Computed values

Q: What does r²SCAN shifted to the HSE06 gap give for Ba₃N₄W in No. 62?
A: The n∞ is 2.39, the high-frequency dielectric constant is 5.71, the refractive index n (λ = 589 nm) is 2.52, the optical birefringence (λ → ∞) is 0.014, the Δn at 589 nm is 0.020 and the Abbe's number is 14.

Q: What does r²SCAN shifted to the HSE06 gap give for AmBaO₈P₂ in No. 15?
A: The n∞ is 1.96, the high-frequency dielectric constant is 3.83, the refractive index n (λ = 589 nm) is 2.26, the optical birefringence (λ → ∞) is 0.135, the Δn at 589 nm is 0.397 and the direct optical absorption onset E_onset at 1 μm⁻¹ is 2.11 eV.

Task: estimate the r²SCAN shifted to the HSE06 gap result for AgBaS₃Sc in No. 63.
Answer: n∞ 2.52, high-frequency dielectric constant 6.37, refractive index n (λ = 589 nm) 2.73, optical birefringence (λ → ∞) 0.101, Δn at 589 nm 0.151 and direct optical absorption onset E_onset at 1 μm⁻¹ 2.43 eV

Q: What does r²SCAN+U shifted to the HSE06 gap give for NiO₄P in No. 14?
A: The n∞ is 1.81, the high-frequency dielectric constant is 3.28, the refractive index n (λ = 589 nm) is 1.94, the optical birefringence (λ → ∞) is 0.062, the Δn at 589 nm is 0.095 and the Abbe's number is 6.6.

Task: estimate the r²SCAN+rVV10 shifted to the HSE06 gap result for C8H10Li4O13 in C2221.
Answer: n∞ 1.56, high-frequency dielectric constant 2.45, refractive index n (λ = 589 nm) 1.58, optical birefringence (λ → ∞) 0.100, Δn at 589 nm 0.103 and Abbe's number 62

Task: estimate the r²SCAN shifted to the HSE06 gap result for K3NdSi2O7 in P63/mcm.
Answer: n∞ 1.61, high-frequency dielectric constant 2.58, refractive index n (λ = 589 nm) 1.62, optical birefringence (λ → ∞) 0.003, Δn at 589 nm 0.004 and Abbe's number 56

Task: estimate the r²SCAN+rVV10 shifted to the HSE06 gap result for BiSSbTe₂ in No. 160.
Answer: n∞ 4.61, high-frequency dielectric constant 21.2, refractive index n (λ = 589 nm) 6.09, optical birefringence (λ → ∞) 0.429, Δn at 589 nm 1.047 and direct optical absorption onset E_onset at 1 μm⁻¹ 1.02 eV

Q: What does r²SCAN shifted to the HSE06 gap with spin–orbit coupling give for BiO₆Rb₃Sb₂ in No. 164?
A: The n∞ is 2.10, the high-frequency dielectric constant is 4.41, the refractive index n (λ = 589 nm) is 2.31, the optical birefringence (λ → ∞) is 0.118, the Δn at 589 nm is 0.222 and the direct optical absorption onset E_onset at 1 μm⁻¹ is 1.87 eV.

Task: estimate the r²SCAN shifted to the HSE06 gap result for N₄Pa₂Ra in No. 227.
Answer: n∞ 2.55, high-frequency dielectric constant 6.51, refractive index n (λ = 589 nm) 2.70, Abbe's number 13, direct optical absorption onset E_onset at 1 μm⁻¹ 3.65 eV and calculated absorption onset energy minus bandgap 0.25 eV

Task: estimate the r²SCAN+U shifted to the HSE06 gap result for KU2O6 in F-43m.
Answer: n∞ 2.07, high-frequency dielectric constant 4.28, refractive index n (λ = 589 nm) 2.14, Abbe's number 21, direct optical absorption onset E_onset at 1 μm⁻¹ 4.43 eV and calculated absorption onset energy minus bandgap 1.43 eV

Q: What does r²SCAN shifted to the HSE06 gap give for Ga₄O₈Sn in No. 12?
A: The n∞ is 1.84, the high-frequency dielectric constant is 3.37, the refractive index n (λ = 589 nm) is 1.86, the optical birefringence (λ → ∞) is 0.046, the Δn at 589 nm is 0.045 and the Abbe's number is 42.

Q: What does r²SCAN+rVV10 shifted to the HSE06 gap give for Ba₃Cs₂Cu₂S₁₀Sb₂ in No. 12?
A: The n∞ is 2.37, the high-frequency dielectric constant is 5.61, the refractive index n (λ = 589 nm) is 2.54, the optical birefringence (λ → ∞) is 0.260, the Δn at 589 nm is 0.319 and the direct optical absorption onset E_onset at 1 μm⁻¹ is 2.48 eV.